{"compound": "molybdenum (Mo)", "space_group": "Im-3m", "system": "Ru_Mo-O_i pair, 108 atoms in the defect-free supercell", "method": "RPBE on rescaled r²SCAN geometries", "remark": "not checked against measurements; the interaction reaches far, so further shells and periodic images may matter", "E_b of the most stable configuration found (E_b > 0 for attraction) [eV]": 0.228}